Crystal & Symmetry & System & Method & Remark & Result \\
\hline
KGdPdO3 & C2/m, #12 & neutral V_O center (next to 1 Pd), 36-atom cell, μi = μi(pure element) & PBEsol & - & formation energy 3.2 eV \\
pyrite-type PbO2 & - & Ag_Pb center, 1 in every 8 substituted & vdW-DF-cx & doubtful: it includes the strain energy of another functional's geometry & substitutional energy 3.9 eV \\
Sr6RhPt & P-31c, #163 & Ag_Pt center, 1 in every 4 substituted & LDA & doubtful: it includes the strain energy of another functional's geometry & substitutional energy 1.5 eV \\
LaZnPO (101) & P4/nmm, #129 & 3.6 Å thick & PBEsol & - & surface energy γ 0.8 J/m² \\
Pd8Si2S (110) & C2/m, #12 & 3.8 Å thick & PBEsol & - & surface energy γ 1.6 J/m² \\
Ti5Sn3 & P63/mcm, #193 & Pb_Sn center, 1 in every 12 substituted & r2SCAN+SOC & doubtful: it includes the strain energy of another functional's geometry & substitutional energy 0.7 eV \\
BaMnRhP2 (100) & I-4m2, #119 & 5.9 Å thick & HSE06 & doubtful: it includes the strain energy of another functional's geometry & surface energy γ 0.5 J/m² \\
Li2IrI5Br & Cm, #8 & - & HSE06+D3(BJ) & - & formation energy -1.0 eV atom⁻¹ \\
Cs2GeSe4 & P-1, #2 & neutral V_Cs center (site 1 of 2), 28-atom simulation cell & HSE06 & - & theoretical gap between the highest occupied and lowest unoccupied levels 0.000 eV \\
SnSiGe2 & P3m1 & Bi substituting for Sn (next to 4 Ge), 12.5% Bi & LDA & - & D(E) averaged from about 0.4 eV below to about 0.4 eV above EF 0.182 states/eV per atom \\
MnCo5Ga2 (100) & I4/mmm, #139 & 4.0 Å thick & PBEsol & - & magnetization M 1.3 Bohr magnetons per atom \\
Mg2WPd9 & P4/mmm, #123 & Sn_Mg center, 1 in every 8 substituted & PBEsol & - & substitutional energy -0.4 eV \\